H-terminated GaN(0001)-(2×2) with N adatoms, neutral P atom on N's site, 1.05 nm² cell / rev-vdW-DF2//r²SCAN+rVV10 (remark: r2SCAN+rVV10 missed its lab check) / energy of segregation from the sixth atomic layer into an adatom's place, negative when favourable -2.23 eV / subsurface segregation energy from layer 6 to layer 2, negative if favored -2.78 eV / segregation energy to the 4th atomic layer from the 6th (negative = energetically favored) -0.23 eV
aqueous-phase attack of the H2PO4⁻ ion that cleaves the Si–N bond of Si(NH2)2(OH)-N(SiH3)2 (a cluster representing silicon nitride), 3 further explicit waters, etchant at 1 mol/L, associative path / ωB97M-V/SMD//B3LYP-D4 (remark: this method missed its lab check; the change with temperature is unreliable; ωB97M-V's Si-N barriers are far below those from measured etch rates) / maximum Gibbs energy rise from the reactants or any minimum to a later transition state at 80 °C 46.2 kJ mol⁻¹ / decadic logarithm of the Eyring–Polanyi rate per bond in s⁻¹ at 80 °C with etchant at 1 mol dm⁻³ 6.0 / maximum Gibbs energy rise from the reactants or any minimum to a later transition state at 160 °C 63.8 kJ mol⁻¹ / decadic logarithm of the Eyring–Polanyi rate per bond in s⁻¹ at 160 °C with etchant at 1 mol dm⁻³ 5.3
ordered Mg0.5Zn0.5O (Pmc21), lead on the zinc site (Pb_Zn), an ordered alloy, with the pure elements as reservoirs / rev-vdW-DF2 with HSE06 band edges (remark: not checked against measurements) / defect formation energy E^f for a mid-gap Fermi level 2.10 eV / favoured charge state with the Fermi energy at the middle of the band gap 1 e
α-quartz SiO2 (P3221), C on O's site next to P on Si's site, in its lowest form at each charge / HSE06 (remark: not checked against measurements) / relaxation volume in charge state 0 -0.4 Å3
Cu (Fm-3m), free-standing (100) slab, 1.07 nm thick,, 6 atomic layers, with 7.8 N atoms/nm² adsorbed in an ordered layer on the top face / r2SCAN (remark: the adsorbed layer is unstable against desorbing as molecules) / N height above the topmost atom of the film 0.23 angstrom / shortest N–Cu adsorbate–substrate distance 1.80 angstrom
C-type Y2O3, silicon on the yttrium site next to nitrogen on the oxygen site (Si_Y–N_O), charge -1, spin 1/2, on the Y site with 6 O at a mean 2.28 Å, about C1 symmetry / HSE06 (remark: this charge is never the stable one) / spin population summed over all N atoms 0.00 electrons / spin population summed over all O atoms 0.38 electrons / spin population summed over all Si atoms 0.01 electrons / spin population summed over all Y atoms 0.62 electrons
Si2=N• dangling bond near the Si3N4/Si(001) interface, 1.6 Å into the amorphous Si3N4 from interface 1, total charge 0, reaction: N-H → bare N + H in a nearby bond / r2SCAN (remark: one path at one site in one model; the bonds that change differ from those named; not checked against measurements) / forward barrier height 2.28 eV
monoclinic HfO2 (P21/c), Nb on Hf's site next to a vacancy of O, charge -2, spin 1/2, on the O site with 4 Hf at a mean 2.20 Å, about C1 symmetry, nucleus: O with 2 Hf at 2.01 to 2.02 Å and 1 Nb at 2.08 Å, 2.08 Å from the atom with the most spin / r²SCAN on HSE06 geometries (remark: in a test radical the isotropic part was over 25% off the all-electron value) / isotropic hyperfine parameter a for ¹⁷O -7.88 MHz / anisotropic ¹⁷O hyperfine coupling constant b (A∥ = a + 2b) -5.53 MHz
ScAl (Pm-3m), Ge on Sc's site / r2SCAN (remark: not checked against measurements) / solution energy of Ge relative to bulk Ge and bulk Sc 1.57 eV
near-interface O interstitial in the m-HfO2(001)/a-SiO2 stack, 2.1 Å into the monoclinic HfO2 from interface 1, bonded to 1 O at charge +2, bonded to 1 Hf + 2 Si at charge -2 / HSE06 (remark: one site in one model; its depth differs with its charge; this method missed its lab check) / A_iso(17O) of the atom with the highest spin population, q = +1 -45.5 MHz
4H-SiC (P63mc), chlorine on the carbon site next to arsenic on the silicon site (Cl_C–As_Si), on the hexagonal site of Si and the quasi-cubic site of C, net spin 0 μB at charge +2 and 1 μB at charge +1, in a metastable form at charge +1 / r2SCAN (remark: other motions may carry the capture; the carrier moves to other atoms on the way, and a lower barrier may exist; such barriers missed their lab check, and real ones can be far lower) / non-radiative electron-capture barrier by Marcus theory, starting from charge state +2 0.01 eV
TS of the protolysis RuCl4(g) + N2H4(g) → Ru(NH2NH)Cl3(g) + HCl(g), triplet path / ωB97X-D3(BJ) / abs(ν_imag) 522 cm⁻¹ / Hirshfeld group charge Q of the atoms originating from the first reactant -0.29 e / net unpaired spin population on the atoms from the first reactant 1.96
InGaZnO4 (P2/m), Al on Zn's site next to a vacancy of In, with its cations ordered, on the In site with 6 O neighbours at a mean 2.19 Å, net spin 1 μB at charge -1 and 0 μB at charge -2 / DD-r²SCAN (remark: such values missed their lab check) / ΔE_rel at q = -1, initial geometry q = -2 1.18 eV / dimensionless Huang–Rhys coupling constant S for the defect relaxing in charge state -1 from its charge -2 geometry 37 / effective vibrational quantum ħΩ at charge -1 along the generalized coordinate Q between charge states -1 and -2 28 meV / ΔE_rel at q = -2, initial geometry q = -1 1.30 eV / dimensionless Huang–Rhys coupling constant S for the defect relaxing in charge state -2 from its charge -1 geometry 35 / effective vibrational quantum ħΩ at charge -2 along the generalized coordinate Q between charge states -1 and -2 33 meV
vitreous La2Hf2O7, reaction La-O + HF → La-F + H-O of one molecule with one La-O bond, at one 2.28 Å bond picked for a low product, with the attacked La bonded to 7 O, and the leaving O to 3 La at angles of 91° and 147° to the bond / r²SCAN+rVV10 (remark: a learned potential made the glass; other bonds change too; the molecule falls apart with no barrier) / change in zero-point energy on reaction (from the free molecule and the empty glass) 0.11 eV
cleavage of the Cr(CO)4(N2)–CO bond in gas-phase Cr(CO)5(N2) / B2GP-PLYP-D3(BJ)//ωB97X-D3(BJ) (remark: not checked against measurements) / bond dissociation energy (BDE) at 0 K 1.88 eV
(2×1) reconstruction of clean Si(001), band of the O-H stretch of OH bonded to Ge (one mode per cell) at the reacting site after the step H2O(g) → OH* + H* (at neighbouring atoms of two dimers in one row (bare Ge and bare Ge)), 2.4 nm² cell / r²SCAN+rVV10 (remark: the product may have lower forms) / harmonic wavenumber 3776 cm⁻¹ / fundamental frequency in the Morse oscillator model 3588 cm⁻¹ / ν̃_harm with H replaced by ²H 2750 cm⁻¹